[optB88-vdW//rev-vdW-DF2] *HCOOH → *HCOO + *H on CH2CHCH2*-precovered Rh(211), 2.8 CH2CHCH2* nm⁻², slab cell with a surface area of 1.07 nm² (remark: not checked against measurements): ΔE of reaction with adsorbates at infinite separation = -0.79 eV
[HSE06 hybrid DFT] cubic Mg1 Se8 Zn7 (F-43m), Pt_{Zn}, ordered alloy, Wyckoff position 4b, coordinated by 4 Se at an average distance of 2.47 Å: PL band width W(300 K) for hole capture by the -1 state = 0.26 eV
[r2SCAN ΔSCF on r2SCAN+rVV10 geometries] bare (010) surface of NiSi (space group Pnma, b < a and b < c), C atom (bonded to 3 F, and to Si of the surface) of intact adsorbed CF3, adsorption density 0.89 nm⁻² (remark: not checked against measurements; the thin slab distorts; the surface is metastable, as it has a lower form; at best metastable, as a reacted form is lower): work-function-corrected C 1s binding energy shift vs. C with 4 bonded H neighbours in CH4 vapour (Φ of the adsorbate-free surface added) = 4.10 eV, C 1s binding-energy shift excluding final-state relaxation, with the pre-adsorption surface work function added (reference: C bonded to 4 H in gas-phase CH4) = 6.99 eV, final-state (FS) term of the C 1s CLS (ref. C bound to 4 H in CH4 gas, adsorbate-free surface WF added) = -2.89 eV
[r2SCAN+rVV10] Q³ α-cristobalite SiO2(101) surface (4.9 SiOH nm⁻²), gain peak (mostly the C-H stretch of CH bonded to two C and Hf; the lower in wavenumber of 2 such) in the infrared difference spectrum (after less before, reacting groups only, field normal to the surface, 20 cm-1 line width) of the step O-H* + HfCp2Cl2 → O-Hf(C5H5)2Cl* + HCl, 1.6 nm² per periodic cell (remark: not checked against measurements; the product may have lower forms): increase in I_IR per cell, reported as one line of the same peak amplitude = 4.7 km/mol
[r2SCAN meta-GGA] (110)-oriented molybdenum with 1.2 × 10¹⁴ nitrogen atoms/cm² added to its bare surface, recoil ejection of Mo from the surface, 0 K, 0.84 nm² cell, Mo kicked outward along the normal, 10 Mo-Mo and 1 Mo-N bonds to the surface, 1.10 Å below the topmost atom: mean Mo-Mo anchoring bond length, pre-kick = 2.88 Å, Mo–N bond length to the surface before the recoil = 2.48 Å, atoms-in-molecules (AIM) charge on the kicked Mo before the impulse = 0.14 e, average Bader charge on the bonded Mo neighbours prior to recoil = 0.06 e, average Bader charge on the bonded N neighbours prior to recoil = -1.14 e
[ωB97M-V//ωB97X-D3(BJ)] gas-phase reaction between WOF4 and SiHCl yielding the insertion product WO(SiHClF)F3 (remark: this method missed its lab check on transition metals' reaction enthalpies): Δ_rH(298 K) = -187.5 kJ mol⁻¹, molar Gibbs energy change on reaction at 100 °C and a pressure of 1 bar = -130.4 kJ mol⁻¹, molar Gibbs energy change on reaction at 200 °C and a pressure of 1 bar = -114.3 kJ mol⁻¹, molar Gibbs energy change on reaction at 300 °C and a pressure of 1 bar = -98.2 kJ mol⁻¹, molar Gibbs energy change on reaction at 400 °C and a pressure of 1 bar = -82.2 kJ mol⁻¹
[PBEsol (partly with r2SCAN force constants) + T-matrix and Boltzmann transport] 4H-SiC (P63mc), Re on C's site, 4H polytype, quasi-cubic (k) C site, charge +1, 2 unpaired electrons, Re relaxed off the site, no free-carrier scattering, 1e20 defects/cm³ (remark: the same calculation in r2SCAN missed its lab check on dopants that give free carriers; the defect's scattering is probably a little low; leaves out scattering by the defect's spin or reorientation; from a small supercell, whose images affect the defect strongly): in-plane (⊥ c) lattice thermal conductivity at 300 K = 103 W m⁻¹ K⁻¹, lattice thermal conductivity along the c axis at 300 K = 95.8 W m⁻¹ K⁻¹
[optB88-vdW//rev-vdW-DF2] reaction MoF6* + SiH3* → MoF5* + SiH3F* on the Si-terminated Mo5Si3(110) surface (remark: the same calculation in rev-vdW-DF2 missed its lab check; a lower path, on which other bonds change too, may exist; further bonds break past the saddle): activation energy E_a (reference: reactants adsorbed separately) = 1.67 eV
[harmonic transition-state theory on rev-vdW-DF2] cleavage of SiH2I2* into SiH2I* + I* on a tetragonal WSi2(112) slab terminated by Si and pre-covered by 9.6 CO per nm², slab cell with a surface area of 1.24 nm² (remark: this method missed its lab check on clean surfaces' barriers; the surface itself rearranges; the layer rearranges into a lower form than its reference; an adsorbed state may be short-lived; the layer has a lower arrangement that the search missed; the barrier may be too high, as the path starts above the reactants' lowest state; counts from the reactant's rearranged layer; the top may be too high, as its layer is in a higher form than the reactant's; the search may have missed a lower arrangement of the layer; may include a further rebuilding of the surface; the layer is metastable; only an estimate, as no saddle converged): log10 k_f(200 °C) in s⁻¹ = -6.4, log10 k_f(300 °C) in s⁻¹ = -2.9, log10 k_f(400 °C) in s⁻¹ = -0.4, log10 of the backward rate constant in site⁻¹ s⁻¹ at 300 °C and unit coverages = -16.4
[RPBE at r2SCAN's lattice] wurtzite GaN, P_{N}-Ga_{i} pair, charge +3, Cs symmetry, local vibrational mode: the 3rd highest of 3, in a phonon gap (remark: its lab check passed, but had no case like this): mode frequency (harmonic) = 403 cm⁻¹
[PBEsol on rescaled r2SCAN geometries] single He atom inserted into amorphous Ti35Si22N43, in one cell, at the most stable site, with nearby atoms N 2.35, Ti 2.42, N 2.45, N 2.46, Si 2.57, N 2.61, Ti 3.02, Ti 3.07 Å away, without zero-point energy (remark: not checked against measurements; the glass itself settled at a site, which makes this unsure; a most stable site has a host atom moved to another place, and a lower one may have been missed; a learned potential made the glass): solution energy at the most stable site per atom, from He gas = 0.52 eV
[r2SCAN meta-GGA] ScAl (Pm-3m), free-standing 0.77 nm diameter [111] nanowire, 14 atoms per repeat, as Al7Sc7 (remark: partly reconstructed from the ideal cut; magnetic here, unlike the bulk, perhaps spuriously): density of states at the Fermi level = 0.244 states/(eV atom)
[HSE06 on r2SCAN geometries] non-crystalline In-Ga oxide of metal composition In:Ga = 3:1, In atom (bonded to 6 O; 2.20 Å from the defect) at an O vacancy (charge +2; the missing O was bonded to 3 In and 1 Ga; nearest metals In at 2.1 Å, In at 2.2 Å, In at 2.6 Å, Ga at 2.6 Å and In at 3.6 Å) (remark: such values missed their lab check, which had only other elements; a learned potential made the glass): ¹¹⁵In NMR quadrupolar coupling parameter C_Q = 161 MHz
[r2SCAN meta-GGA] Mo_Al at the Σ3 (112)[1-10] STGB in CsCl-type IrAl, 1 solute atom per 0.88 nm² (remark: not checked against measurements): Rice-Wang embrittlement energy per solute atom, signed negative for embrittlers and positive for cohesion enhancers, solute not redistributed after cleavage = 0.16 eV, areal change in separation energy caused by the solute, with no solute rearrangement to other sites on the fracture surface = 0.03 J/m2, surface segregation energy from a substitutional site in bulk IrAl, solute left at its as-cleaved site (negative if bound) = -0.72 eV
[r2SCAN meta-GGA] non-crystalline In-Ga oxide of metal composition In:Ga = 1:1, In atom (bonded to 5 O; 3.35 Å from the defect) at an O vacancy with one H 3.7 Å away (charge -1; as H on metal; the missing O was bonded to 1 In and 2 Ga; the metals nearest to the vacant site are In at 1.5 Å, In at 2.0 Å, In at 2.4 Å, In at 3.3 Å and Ga at 3.3 Å) (remark: not checked against measurements; a learned potential made the glass; it may ionize in a larger cell; metals trap two of the electrons, and in HSE06 such forms are almost never as stable as charge +1; without the cell's charged background, about 0.2 eV higher per unit of positive charge; with the core hole its sign may differ): initial-state chemical shift of the In 1s binding energy from its mean in the defect-free film = 0.27 eV, In 1s binding energy shift in the initial-state approximation, relative to the same atom without the defect = 0.11 eV
[r2SCAN meta-GGA] non-crystalline Ga-Zn oxide of metal composition Ga:Zn = 1:1, O atom (bonded to 2 Ga and 1 Zn; 3.65 Å from the defect) at interstitial H (charge -1; as H on metal; nearest metals Ga at 1.5 Å, Zn at 2.1 Å, Ga at 2.7 Å, Zn at 2.9 Å and Ga at 3.1 Å) (remark: not checked against measurements; a learned potential made the glass; usually not the lowest form at this charge; without the cell's charged background, about 0.2 eV higher per unit of positive charge; with the core hole its sign may differ): initial-state chemical shift of the O 1s binding energy from its mean in the defect-free film = 0.01 eV, O 1s binding energy shift in the initial-state approximation, relative to the same atom without the defect = -0.09 eV
[RPBE ΔSCF on r2SCAN+rVV10 geometries] uncovered (111) face of platinum, surface Pt atom (bonded to 9 Pt, and to O of the adsorbate; level with the adsorbate-free surface's top heavy atom) beside intact adsorbed iPrOH, adsorption density 0.94 nm⁻²: Pt 4f7/2 BE (vs. E_F, one-point calibration to experiment) = 70.95 eV, Pt 4f7/2 core-level shift with respect to the substrate line = -0.12 eV
[DD-PBE0 on HSE06 geometries] tetragonal SrTiO3, Ru_{Ti}, charge +1, spin 3/2, about C1 symmetry, nucleus: Ti with 6 O at 1.87 to 2.04 Å, 3.93 Å from the atom with the most spin, mean of 3 alike (remark: not checked against measurements; some of the distortion may be the host's own): ⁴⁷Ti quadrupolar coupling constant = 10.4 MHz
[ωB97X-D3(BJ)] gaseous VCl3(NHtBu)⁻, triplet, anion of: (tert-butylamido)trichlorovanadium: V Hirshfeld charge = 0.26 e, minimum Hirshfeld charge on a single Cl atom = -0.36 e, most positive stockholder (Hirshfeld) charge of any Cl atom = -0.33 e, Hirshfeld charge on the tert-butylamido ligand = -0.22 e, net Hirshfeld spin population at the V site = 1.83, lowest Hirshfeld spin population on a single Cl atom = 0.04
[r2SCAN meta-GGA] non-crystalline In-Zn oxide of metal composition In:Zn = 2:1, O atom (neighbours Zn at 2.07 Å (which has 4 O), In at 2.10 Å (3 O), In at 2.13 Å (5 O), In at 2.27 Å (6 O); 4.04 Å from the defect) at an O vacancy holding one H (charge 0; as H on metal; the missing O was bonded to 3 In; nearest metals In at 2.1 Å, In at 2.2 Å, In at 2.8 Å, In at 2.9 Å and In at 3.5 Å) (remark: not checked against measurements; a learned potential made the glass; the structure isn't a minimum in HSE06; this form is never the stable one in HSE06): ¹⁷O isotropic hyperfine coupling constant = -61.0 MHz, principal value of A(¹⁷O) with the smallest magnitude = -42.0 MHz, ¹⁷O HFC tensor principal value of intermediate magnitude = -42.0 MHz, largest-magnitude principal component of the oxygen-17 hyperfine interaction = -97.0 MHz
[HSE06 ΔSCF on r2SCAN geometries] non-crystalline In-Zn oxide of metal composition In:Zn = 1:5, O atom (of a hydroxyl; neighbours Zn at 1.97 Å (which has 4 O), Zn at 2.09 Å (4 O), Zn at 2.22 Å (5 O); H at 0.993 Å; 0.99 Å from the defect) at interstitial H (charge +1; as a hydroxyl; nearest metals Zn at 2.3 Å, Zn at 2.4 Å, Zn at 2.5 Å, Zn at 2.5 Å and Zn at 2.8 Å) (remark: a learned potential made the glass; without the cell's charged background, about 0.2 eV higher per unit of positive charge): O 1s chemical shift in binding energy, referenced to the average of all O sites in the defect-free film = 1.49 eV
[PBEsol on r2SCAN+rVV10 geometries] wurtzite-phase Al0.86Sc0.14N(0001) layer between two rhodium (111) contacts held at the same potential, sharp-interface monodomain model, 8 cation planes, ordered supercell with zigzag minority-cation chains, Rh (fcc, Fm-3m) strained to the film's in-plane cell (remark: the same calculation in HSE06 missed its lab check): electron SBH at the interface on the tail side of the polarization vector = 1.91 eV, electron barrier height for polarization directed toward the interface = 2.01 eV, hole SBH at the interface on the tail side of the polarization vector = 1.46 eV, E_F − E_V at the interface that the polarisation points towards = 1.36 eV
[rev-vdW-DF2] reaction Al(C2H5)3* → Al(C2H5)2* + C2H5* on Al-terminated γ-TiAl(110) precovered with 8.8 CH3 per nm², slab cell with a surface area of 1.37 nm² (remark: the layer has a lower arrangement that the search missed; the surface itself rearranges; the search may have missed a lower arrangement of the layer; may include a further rebuilding of the surface; the layer is metastable): TS Al···C distance (bond cleavage) = 2.69 Å, imaginary frequency of the transition state (magnitude, rigid slab) = 114 cm⁻¹, zero-point vibrational energy correction to the forward reaction barrier = 0.06 eV
[rev-vdW-DF2] clean alpha-Al2O3 (1-102), ordered monolayer of the alcohol C12H26O (R-OH → RO* + H*, R = dodecyl, H* on a surface anion), packing density 2.74 molecules/nm², 2 per supercell: N_gauche in the tails = 1 per cell, average number of molecule–surface bonds = 1 per molecule, mean bonding distance between oxygen in the molecule and aluminum in the surface = 1.82 Å
[r2SCAN+rVV10 with HSE06 band edges] zinc-blende CdTe (F-43m), Ru_{Cd}: maximum stable charge state = 2 e, minimum stable charge state = -1 e
[r2SCAN-D4//ωB97X-D3(BJ)] the gas-phase oxidative addition Rh(Me-amd)(CO)2 + CH3OH → RhH(Me-amd)(CH3O)(CO)2, Me-amd: N,N'-dimethylacetamidinate (remark: the same calculation in ωB97M-V missed its lab check on activation energies): singlet TS enthalpy relative to isolated reactants (T = 298 K) = 137.9 kJ mol⁻¹
[GGA-PBEsol] wurtzite GaN with Be on 25% of the cation sites and Zr on 25% of the cation sites, stress-free, one quasi-random Ga24Be12Zr12N48 cell, single domain (remark: not checked against measurements): elastic stiffness C11 = 253 GPa, elastic stiffness C12 = 131 GPa, elastic stiffness C13 = 115 GPa, elastic stiffness C33 = 246 GPa, elastic stiffness C44 = 80 GPa
[CCSD(T)//ωB97X-D3(BJ)] Ti(CH3)Cl3 + HN(CH3)2 → Ti(N(CH3)2)Cl3 + CH4 (protonolysis, gas phase) (remark: the same calculation in ωB97M-V missed its lab check on transition metals' reaction enthalpies): Δ_rH(298 K) = -138.3 kJ mol⁻¹
[r2SCAN+rVV10] β-ZrF4(100) with one added ZrF4 unit, added Zr atom (originally bonded to 6 F) carrying 2 N2H4, 1.54 nm² slab cell (remark: a state may be metastable): QTAIM charge of the Zr atom = 2.77 e, net Bader charge of all ligands = 0.39 e, outward movement of the Zr atom = 0.03 Å, shortest bond distance from the Zr atom to the surface = 2.05 Å, remaining back-bond count of the Zr atom to the surface = 4
[HSE06 on r2SCAN+rVV10 geometries] (La, Nb) co-doped monoclinic ZrO2 (P21/c) with 6.25% La and 6.25% Nb on the cation sites, coherent with the (001) plane of the polar phase at -2% biaxial strain, in its own most stable orientation, one SQS supercell (Zr28La2Nb2O64) (remark: not checked against measurements): energy difference from the polar Pca2_1 film, E − E_film(Pca2_1) = -36.1 meV per formula unit
[r2SCAN + T-matrix and Boltzmann transport] zinc-blende GaAs (F-43m), Ir_{Ga}, charge state +1, 1 unpaired electron, free-carrier scattering neglected, defect concentration 1 × 10²⁰ cm⁻³ (remark: this method missed its lab check on dopants that give free carriers; the defect's scattering is probably a little low; leaves out scattering by the defect's spin or reorientation; rough, as its electronic state depends on the k-points): average rate of phonon scattering by defects at 0.5 THz = 0.62 ns⁻¹, average rate of phonon scattering by defects at 1 THz = 36 ns⁻¹, average rate of phonon scattering by defects at 1.5 THz = 160 ns⁻¹, average rate of phonon scattering by defects at 2 THz = 77 ns⁻¹, average rate of phonon scattering by defects at 3 THz = 53 ns⁻¹, average rate of phonon scattering by defects at 4 THz = 38 ns⁻¹
[HISS] O vacancy near the a-Al2O3/ZnO(11-20) interface, 5.6 Å from the interface 2 plane, in ZnO, coordinated to 4 Zn (remark: one site in one model; shallow levels aren't counted): equilibrium trap charge state with the Fermi level at E_v of ZnO = 2 e, stable charge state at the CBM of ZnO = 0.00 e